Q: What does DFT-HSE06 give for a vacancy of Ga next to interstitial H in wurtzite GaN (P63mc) (charge +1, spin 3/2, about Cs symmetry, nucleus: Ga with 4 N at 1.93 to 1.95 Å, 1.94 Å from the atom with the most spin, mean of 2 alike) (remark: a state with opposed spins is lower; the ground state is unsure)?
A: The ⁶⁹Ga quadrupolar coupling constant CQ is 12.8 MHz, the ηQ is 0.10, the spin density integrated over the atom's Voronoi cell is -0.005 electrons, the s-projected spin magnetization within the atom's PAW sphere is -0.006 electrons, the spin-up minus spin-down p occupation in the atom's PAW sphere is -0.011 electrons and the d contribution to the site's PAW-sphere spin magnetisation is 0.009 electrons.

Task: estimate the r²SCAN on HSE06 geometries result for a vacancy of Ga next to interstitial H in β-Ga2O3 (C2/m) (charge -1, spin 1/2, on the Ga site with 4 O at a mean 1.84 Å, about Cs symmetry, nucleus: Ga with 4 O at 1.83 to 1.87 Å, 3.24 Å from the atom with the most spin, mean of 2 alike).
Answer: ⁶⁹Ga quadrupolar coupling constant CQ 14.9 MHz and spin density integrated over the atom's Voronoi cell -0.001 electrons

Task: estimate the DFT-HSE06 result for the complex formed by a Sn dopant on an In site and a Zn vacancy defect in monoclinic indium gallium zinc oxide (P2/m) (Ga and Zn ordered in rows, charge 0, spin 1/2, on the In site with 6 O at a mean 2.19 Å, about C1 symmetry, nucleus: Ga with 4 O at 1.82 to 1.89 Å, 2.41 Å from the atom with the most spin) (remark: this charge is never the stable one).
Answer: ⁶⁹Ga quadrupolar coupling constant CQ -19.4 MHz, ηQ 0.66, spin density integrated over the atom's Voronoi cell -0.005 electrons, s-projected spin magnetization within the atom's PAW sphere -0.003 electrons, spin-up minus spin-down p occupation in the atom's PAW sphere -0.005 electrons and d contribution to the site's PAW-sphere spin magnetisation 0.002 electrons